First-principles data

Within transition-state theory on ωB97M-V//r2SCAN+rVV10, acetic acid adsorbed on amorphous SiO2 with 4.1 OH/nm² (in-plane cell area 1.45 nm²) (remark: not checked against measurements; one patch of a glass that a learned potential made; the slab has a lower form) is found to have an Arrhenius E_des for intact molecular desorption at 250 °C of 0.96 eV, a log10 k_des (k_des in s⁻¹) for desorption of the intact molecule at 150 °C of 6.4, a log10 k_des (k_des in s⁻¹) for desorption of the intact molecule at 250 °C of 8.6, a log10 k_des (k_des in s⁻¹) for desorption of the intact molecule at 350 °C of 10.0 and a log10 k_des (k_des in s⁻¹) for desorption of the intact molecule at 450 °C of 11.1.